Computed values

* Al₄NP₃ (R3m, rhombohedral): GFN1-xTB (tight binding) lowest optical-branch frequency at the BZ center (negative for an imaginary mode) 71.21 cm-1